Simulation summary

FeIr2Pd (R3m) by HISS → DOS within ~0.2 eV of EF 0.423 states/eV per atom, DOS spin polarization near EF -32.64 %, maximum spin magnetic moment on a single atom 3.559 μ_B
Ni8Sb (I4/mmm, tetragonal) by DFT (PBEsol) → DOS within ~0.2 eV of EF 1.417 states/eV per atom, DOS spin polarization near EF -41.65 %, modulus of rigidity (Hill average) 80.60 GPa, E_VRH 214.7 GPa, stiffness matrix element C11 348.5 GPa, stiffness matrix element C12 115.0 GPa
Nb2CSe2 (R-3m) by rVV10 → bulk elastic modulus 66 GPa
Mn6N (C2/m, monoclinic), neutral nitrogen self-interstitial (N(i)), supercell size: 28 atoms, chemical potential limit: Mn-rich by SCAN (remark: doubtful: it includes the strain energy of another functional's geometry) → formation energy -2.12 eV
GaAl3P2As2 (Amm2, orthorhombic) by PET-OMat-S+D3(BJ) (machine-learned potential) → volume 21.5 Å³/atom
AuCu4 (C2/m, monoclinic), neutral gold-on-copper antisite (Au(Cu)), 30-atom supercell by hybrid DFT (HSE06) → DOS within ~0.4 eV of EF 0.215 states/eV per atom
Sc2SnN (11-20) (R-3m, rhombohedral), d_slab = 4.9 Å by hybrid DFT (HSE06) → WF 2.94 eV
RhCo2 (P4/nmm), (100) surface, 6.5 Å film by DFT (r2SCAN) (remark: doubtful) → WF 4.43 eV
TiMoSi (001) (Pnma, orthorhombic), d_slab = 4.0 Å by DFT (PBEsol) → WF 4.63 eV
Cs5KS6 (Amm2, orthorhombic) by DFT (PBEsol) → E_f -0.98 eV atom⁻¹
Ba3Ga2 (P4/mbm) by DFT (r2SCAN) → DOS within ~0.4 eV of EF 1.123 states/eV per atom
Cu4CoSnSiS7 (P1, triclinic) by DFT (PBEsol) (remark: not the ground state) → polycrystalline longitudinal sound velocity 5.404 km/s, transverse sound velocity vt of the polycrystalline aggregate 2.725 km/s, Debye temperature from elastic constants 347.4 K
Y3Cu4Zn2 (010) (C2/m, monoclinic), d_slab = 8.5 Å by DFT (r2SCAN) → nearest-neighbor distance averaged over all atoms 2.590 angstrom, film thickness measured between the outermost atomic centers 6.455 angstrom, minimum atomic pair distance r_min 2.372 angstrom
Zr2O (P312, trigonal), neutral vacant oxygen site (Va(O)) (site 1 of 5), 36-atom supercell by r²SCAN+D3(BJ) → DOS within ~0.4 eV of EF 0.397 states/eV per atom
Ga2Al6N7P (P3m1, trigonal) by SevenNet-l3i5 (machine-learned potential) → stiffness matrix element C44 31.80 GPa, isotropic Poisson ratio (VRH) 0.337, theoretical Vickers hardness (Hv, empirical model) 8.694 GPa
IrCoGe4 (101) (P4/mmm, tetragonal), d_slab = 13.3 Å by DFT (r2SCAN) → WF 4.80 eV
Co2ZnGe (110) (P4/mmm, tetragonal), d_slab = 10.0 Å by DFT (r2SCAN) → WF 4.87 eV
FrKAg2Te2 (P-3m1, trigonal), substitutional sulfur on the tellurium site (S(Te)), site fraction 1/8 by SCAN (remark: doubtful: it includes the strain energy of another functional's geometry) → energy of substitution 0.06 eV
Pt2AuAg8 (C2/m), (100) surface, 7.0 Å film by DFT (r2SCAN) → nearest-neighbor distance averaged over all atoms 2.734 angstrom, film thickness measured between the outermost atomic centers 5.909 angstrom, minimum atomic pair distance r_min 2.691 angstrom
Cd4Si3GeP4As4 (P1, triclinic) by SevenNet-l3i5 (machine-learned potential) → modulus of rigidity (Hill average) 22.77 GPa, E_VRH 60.81 GPa, highest Gamma-point phonon wavenumber of the calculated cell 424.4 1/cm, ΔH_mix relative to CdSiPAs (Cc) and CdGePAs (Cc) -1.278 meV/atom, isotropic Poisson ratio (VRH) 0.336, polycrystalline longitudinal sound velocity 4.512 km/s
LiSc2RuO6 (P21/c), neutral O vacancy (site 2 of 3), 40-atom cell, from the pure elements by vdW-DF2 (remark: not the ground state; doubtful: it includes the strain energy of another functional's geometry) → formation energy 3.96 eV
CdMg2HgS3Se (Amm2) by DFT (PBEsol) → volume 24.6 Å³/atom
rhombohedral BaBiO3, substitutional gold on the bismuth site (Au(Bi)) (site 2 of 2), site fraction 1/6 by TM (remark: doubtful: it includes the strain energy of another functional's geometry) → energy of substitution 3.25 eV
tetragonal HfO2, substitutional tungsten on the hafnium site (W(Hf)), 6.25% W-doped by SOGGA (remark: doubtful) → calculated widest DOS gap near the Fermi level EF 2.825 eV; vs experimental value: undoped HfO2 (phase not stated): band gap 5.8 eV (approximate)